compound; space group; method; result
cubic AuBiPb; F-43m, #216; DFT (r2SCAN); computed band gap 0.0 eV
LaBiGeN2O2; P3m1; DFT (PBEsol); mean atomic volume 18 Å3/atom